Computed values

We ran HSE06 on r2SCAN geometries on an In atom (neighbours O at 2.12, 2.18, 2.19, 2.24 and 2.37 Å; H at 1.79 Å; nearest metal In at 3.20 Å; 1.79 Å from the defect) at an O vacancy holding one H (charge -1; as H on metal; the missing O was bonded to 2 In and 1 Ga; nearest metals Ga at 1.6 Å, In at 1.9 Å, In at 2.4 Å, In at 3.1 Å and Ga at 3.1 Å) in amorphous In-Ga oxide (In:Ga = 2:1) (remark: such values missed their lab check, which had only other elements; a learned potential made the glass; metals trap two of the electrons, and in HSE06 such forms are almost never as stable as charge +1) and found that its ¹¹⁵In quadrupolar coupling constant C_Q is -248 MHz and its electric field gradient asymmetry parameter is 0.45.
When the point defect Bi_Ga in monoclinic gallia (charge +1, spin 1/2, on the Ga site with 6 O at a mean 2.00 Å, about Cs symmetry, nucleus: Ga with 6 O at 1.91 to 2.12 Å, 3.16 Å from the atom with the most spin, mean of 2 alike) is calculated with DD-PBE0 on HSE06 geometries, the e²qQ/h for ⁶⁹Ga is 4.62 MHz and the Voronoi atomic spin population ρ is -0.001 electrons.
We ran rev-vdW-DF2 on HCl* on Al/Ru-terminated RuAl(110) (remark: this method missed its lab check) and found that its adsorption energy, with more negative values meaning stronger binding is -0.41 eV.
We ran PBE0-D3(BJ)/SMD//B3LYP-D4 on the aqueous-phase oxidation of Al(OH)2(H2O)-SbH2 (a model cluster for AlSb) with H2O2 at the Al-Sb bond (1 M etchant, +3 explicit H2O, multi-step oxidation) (remark: this method missed its lab check; the change with temperature is unreliable; the metal has fewer neighbors than in many solids, so may react far more easily than its film; the metal may hold too few waters; ωB97M-V's barriers on metals are below measured ones) and found that its log₁₀(k_TST/s⁻¹) per bond (80 °C, [etchant] = 1 M) is 7.8.
We ran PBE0-D3(BJ)/SMD//B3LYP-D4 on the aqueous oxidation of the Si-Si bond of Si(OH)3-SiH2BH3⁻ (a cluster model of boron-doped silicon) by H2O2 (3 extra explicit waters, c(etchant) = 1 mol/L, oxidation in one step) (remark: this method missed its lab check) and found that its complexation free energy at 25 °C (reactant complex minus separated reactants) is 13.2 kJ mol⁻¹, its Gibbs free energy of activation from the separated reactants, 2 × Si–O formed, Si–Si and O–O broken, 3 H transferred, T = 25 °C is 107.7 kJ mol⁻¹ and its free energy of the product complex with respect to the isolated reactants at 25 °C is -514.5 kJ mol⁻¹.
When a slab model of the orthorhombic Pca21 HfO2 (010) surface (free-standing, 2 cation layers) (c as the polar axis, 2 O removed from each side per 26 Å² cell, 2 F added for every O removed) is calculated with r2SCAN+rVV10 (remark: the same calculation in HSE06 missed its lab check; it may have no barrier to the lower form; only metastable; the k-mesh can miss a band edge), the ionization energy from the bulk VBM averaged over both surfaces is 10.02 eV.
When the band of the N-H stretch of weakly hydrogen-bonded NH bonded to Hf and Si (one mode per cell) at the reacting site after the step N-H* + Hf(NMe2)4 → N-Hf(NMe2)3* + HNMe2 on β-Si3N4(10-10) surface terminated with 4.5 NH2 and 4.5 NH per nm² (slab model with a cell area of 1.3 nm²) is calculated with r2SCAN+rVV10 (remark: such values missed their lab check in r2SCAN+rVV10; the product may have lower forms; rough for a hydrogen-bonded group), the 0→1 transition wavenumber (Morse oscillator estimate) is 3345 cm-1.
When one Ne atom in MgAl2O4 in non-crystalline form (most stable site in a single supercell, center 2.33 Å from the nearest unperturbed host atom, shortest guest–host distance d(Ne–O) = 2.49 Å) is calculated with r2SCAN on r2SCAN+rVV10 geometries (remark: not checked against measurements; a learned potential made the glass), the insertion energy (from the gas phase, negative when bound) is 0.62 eV.
We ran optB86b-vdW on r2SCAN geometries on Fe diffusing by the vacancy mechanism in TaC (tantalum monocarbide) (No. 225) (C-site species + V_C pair, chemical-potential range cut off by elemental precipitation or spontaneous vacancies, stability against other compounds not imposed) (remark: the same calculation in r2SCAN missed its lab check; diffusion in real samples may be far faster) and found that its activation energy for diffusion including vacancy formation in the tantalum-rich limit is 2.28 eV and its activation energy for diffusion including vacancy formation in the carbon-rich limit is 2.88 eV.
When Al(CH3)Br on Al-terminated D0₂₃-ZrAl3(110) is calculated with r2SCAN+rVV10//rev-vdW-DF2 (remark: the same calculation in rev-vdW-DF2 missed its lab check), the formation energy (reference phases: Al(s), HBr(g), CH4(g), H2(g)) is -1.73 eV.
When an ordered monolayer of the phosphonic acid C12H11O3P (R-PO(OH)2 → RPO3H* + ½ H2, R = biphenyl-4-yl) on pristine Au(111) (4.58 molecules per square nanometre, with 2 in the computational cell) is calculated with rev-vdW-DF2 (remark: this kind of calculation missed its lab check; such changes were mostly too negative; without the herringbone reconstruction), the change in work function after coating (Δφ) is -1.44 eV.
When the 21 non-hydroxyl O atoms (those within 4 Å of the defect) at an O vacancy holding two H (charge +2; as one H on metal and a hydroxyl; the missing O was bonded to 1 Ga and 3 Zn; nearest metals Zn at 1.7 Å, Zn at 2.0 Å, Zn at 2.9 Å, Ga at 3.0 Å and Zn at 3.1 Å) in amorphous Ga-Zn-O with Ga:Zn = 1:2 is calculated with r2SCAN (remark: not checked against measurements; a learned potential made the glass; includes a lasting rearrangement of the glass; without the cell's charged background, about 0.2 eV higher per unit of positive charge), the mean O 1s ΔBE (initial state, same atoms, defective minus defect-free) is 0.09 eV.
When an O atom (bonded to 3 In; 2.37 Å from the defect) at an O vacancy (charge +2; the missing O was bonded to 4 In; nearest metals In at 2.0 Å, In at 2.2 Å, In at 2.3 Å, In at 2.3 Å and Ga at 3.4 Å) in amorphous In-Ga-Zn oxide (In:Ga:Zn = 10:1:1) is calculated with r2SCAN (remark: not checked against measurements; a learned potential made the glass; without the cell's charged background, about 0.2 eV higher per unit of positive charge; with the core hole its sign may differ), the initial-state O 1s binding energy relative to the average for oxygen in the defect-free film is 0.27 eV and the initial-state O 1s core-level shift (CLS) from the same atom's binding energy in the pristine structure is 0.29 eV.
We ran a mean-field microkinetic model on r2SCAN+rVV10//rev-vdW-DF2 (worse than guessing on published processes) on Ti5Si3-on-Ti5Si3(0001) thermal ALD (Si/Ti-terminated starting surface, TiCl4 pulse, then SiH4 pulse, then H2 pulse) (doses: 10 Pa for 2 s then 100 Pa for 10 s then 100 Pa for 10 s, with 5 s purges) (remark: this model missed its lab check; some by-products' volatility is assumed; no growth of Ti5Si3; that may be false, as this functional puts deposition too far uphill; not yet steady) and found that its net Si GPC at 200 °C is 0.0093 atoms/nm² and its net Ti GPC at 200 °C is 0.00 atoms/nm².
When polar orthorhombic (Pca21) ZrO2 (-1% biaxially strained (011) film, homogeneous polarization reversal, O ions traversing the metal planes, Pbcm path) is calculated with r2SCAN (remark: the same calculation in r2SCAN+rVV10 missed its lab check; real films switch at far lower fields), the intrinsic coercive field for forward switching, from the steepest slope of the energy path is 14.8 MV/cm and the Ec,int from the path's maximum slope, backward direction is 14.8 MV/cm.
We ran CCSD(T) with a fixed core hole on r2SCAN+rVV10 geometries on a C atom (bonded to 2 H, N and C; one of 2 alike) of gaseous ethylenediamine (isolated, in vacuum) and found that its C 1s chemical shift referenced to the carbon atom bonded to 4 H in the free CH4 molecule is 0.42 eV.
When the reaction O-H* + Si2Cl6 → O-Si(SiCl3)Cl2* + HCl (first ligand exchange; SiCl3 = trichlorosilyl) on Si(100)-2×1 surface with one OH and one H per dimer and all OH groups aligned on one side of the row (computational cell spanning 1.18 nm^2) is calculated with r2SCAN+rVV10 (remark: its k-points omit Γ, so the gap may be too wide), the ε_HOMO of the starting slab relative to the vacuum level is -4.94 eV, the slab ε_LUMO referenced to the vacuum level (before reaction) is -3.39 eV and the ε_HOMO of the product slab relative to the vacuum level after removal of any volatile product is -5.18 eV.
When the (CH3)2NNH2* → CH3N(CH2)NH2* + H* reaction on toluene-precovered (1.1 toluene/nm²) Mo(110) (periodic surface cell of 1.75 square nanometres) is calculated with harmonic transition-state theory on RPBE//rev-vdW-DF2 (remark: any barrier to entering the layer is left out; may be too fast, as any rise to the separated fragments isn't counted), the log10(reaction probability per collision from the gas) at 300 °C, site blocking by the layer ignored is -7.1.
We ran harmonic transition-state theory on optB88-vdW//rev-vdW-DF2 on CHC* → C2* + H* on Ir(100) (remark: the same calculation in rev-vdW-DF2 missed its lab check on barriers) and found that its 200 °C forward rate constant, log10(k/s⁻¹) is -0.1, its 300 °C forward rate constant, log10(k/s⁻¹) is 2.2, its 400 °C forward rate constant, log10(k/s⁻¹) is 3.9 and its log10 of the site-normalized backward rate constant in s⁻¹ at unit coverages, 300 °C is 7.6.
When the band of the bend of OH bonded to Si (mixed with the Si-O stretch of OH bonded to Si; motion of the slab's own bonds; 3 modes per cell) at the reacting site before the step O-H* + Hf(OiPr)4 → O-Hf(OiPr)3* + iPrOH on (101)-oriented alpha-cristobalite SiO2 with 4.9 Q3 Si-OH surface sites per nm² (slab model with a cell area of 1.6 nm²) is calculated with r2SCAN+rVV10, the weight of the assigned motion in the band is 60 %.
We ran HSE06 on interstitial O atom in the vicinity of the a-HfO2/a-InGaZn4O7 interface (on the a-InGaZn4O7 side, 0.5 Å from interface 1, bonds: 2 O at charge +2, 2 Hf and 1 Zn at charge -2) (remark: one site in one model; the defect moves or rebonds away from this site; this method missed its lab check) and found that its Fermi contact coupling of 17O at the atom carrying the most spin, charge state -1 is -65.9 MHz.
When the B_Ga–As_Ga complex in zinc-blende gallium(III) arsenide (No. 216) (charge +1, spin 1/2, about Cs symmetry, nucleus: As with 4 As at 2.49 to 2.65 Å, part of the defect, 2.65 Å from the atom with the most spin) is calculated with DD-PBE0 on HSE06 geometries, the ⁷⁵As nuclear quadrupole coupling constant is -15.8 MHz and the Voronoi atomic spin population ρ is 0.075 electrons.
When the reaction Rh(CH2CHCHCH2)(Cp)* + O* → Rh(CH2CHCHCH)(Cp)* + OH* on Rh(111) precovered with 10.2 O per nm² (periodic surface cell of 1.57 square nanometres) is calculated with rev-vdW-DF2 (remark: this method missed its lab check on clean surfaces' barriers; an adsorbate's ring lies on the surface, and has nearly left its metal; only an estimate, as no saddle converged), the activation barrier with respect to the separately adsorbed reactants is 1.59 eV.
When the gas-phase reaction Si(CH3)2(N(CH3)2)2 + Si(OH)3(Si(OH)3) → Si(CH3)2(N(CH3)2)(Si(OH)3) + Si(OH)3(N(CH3)2) (second reactant: a molecular model of an oxygen vacancy, which is an Si-Si bond; surface modeled: silica) is calculated with ωB97X-D3(BJ), the entropy of reaction at 298 K and 1 bar is 10.8 J/(mol K) and the zero-point energy difference (products minus reactants) is 1.1 kJ mol⁻¹.
When the reaction HCl(g) → Cl(surface) + 1/2 H2(g) on initially bare In0.5Ga0.5As(110), after adsorbing 5.5 Cl per nm² (1.46 nm² cell) is calculated with rev-vdW-DF2//r2SCAN+rVV10 (remark: r2SCAN+rVV10 missed its lab check on metals; a rebuilt layer, which a real surface needn't reach; the alloy is an ordered stand-in), the mean differential reaction energy over the range from zero to this coverage is -0.91 eV.
When an Al atom (bonded to 3 I, and to 3 O of the surface) of intact adsorbed AlI3 on hydroxylated α-Al2O3(0001), with 15.3 bridging OH per nm² (coverage 0.73 per nm²) is calculated with r2SCAN+rVV10, the shortest Al–I bond is 2.67 angstrom, the maximum Al–I bond length is 2.79 angstrom, the smallest r(Al–O) to a substrate atom is 1.97 angstrom, the maximum Al–O bond distance to the substrate is 1.99 angstrom and the height above the topmost non-hydrogen atom of the adsorbate-free surface is 1.4 angstrom.
We ran RPBE//r2SCAN+rVV10 on the ligand transfer F* + SnCl4 → Cl* + SnFCl3, which hands Cl to a top Li atom (originally bonded to 5 F) on LiF(100) (1.18 nm² cell) (remark: r2SCAN+rVV10 missed its lab check on barriers; no saddle was found) and found that its activation energy from the adsorbed state is 0.34 eV and its highest overall barrier between any state and a later state, with the desorption step counted is 0.75 eV.
When the band of the wag of H bonded to Ru and Si (the higher in wavenumber of 2 such; one mode per cell) at the reacting site before the step Cl* + SiH3* → SiH3Cl (earlier: SiH3Cl dissociates at its bond to Cl) on bare Ru(0001) surface (slab model with a cell area of 1.0 nm²) is calculated with PBEsol (remark: not checked against measurements), the infrared intensity per cell for polarization perpendicular to the surface is 0.7 km/mol.
When the transition state of the gas-phase protolysis Pt(CH3)(NH2)2Cp + NH3 → Pt(NH2)3Cp + CH4 (singlet-state reaction) is calculated with ωB97X-D3(BJ), the length of the Pt-C bond being cleaved is 2.30 angstrom, the Mayer bond order (MBO) of the Pt–C bond being broken is 0.49, the length of the H-N bond being cleaved is 1.44 angstrom, the Mayer bond order (MBO) of the H–N bond being broken is 0.30, the forming Pt–N bond length is 2.08 angstrom and the forming-bond Pt-N Mayer BO is 0.65.
When chromium-doped wurtzite GaN (16.7% of cation sites) (stress-free, Ga40Cr8N48 SQS supercell, one configuration) is calculated with r2SCAN+rVV10, the ECN(Ga) is 4.0, the mean Ga bond length is 1.945 angstrom, the ECN(Cr) is 4.0, the mean Cr bond length is 1.956 angstrom, the ECN(N) is 4.0 and the mean N bond length is 1.947 angstrom.
When an adatom of Pd on free-standing monolayer 1T-PtS2 is calculated with HSE06 (remark: a charge is only barely stable), the equilibrium charge state at midgap is 0.00 e, the stable charge state, max. is 1 e and the minimum stable charge state is -1 e.
When the reaction Zr* + 4 F* + 2 NH3(g) → Zr vacancy + ZrF2(NH2)2(g) + 2 HF(g) at a top Zr atom (originally bonded to 6 F; already out on the surface, 6.4 Å from its lattice site) on ZrO2(-111) (monoclinic, fluorinated surface, 18.0 F/nm²) (with surface reconstruction, 1.33 nm² surface cell) is calculated with ωB97M-V//r2SCAN+rVV10 (remark: r2SCAN+rVV10 missed its lab check on which materials etch; the surface has many rebuilt forms, and lower ones may exist; the surface is metastable, as it has a lower form), the overall reaction energy per atom removed is 5.00 eV.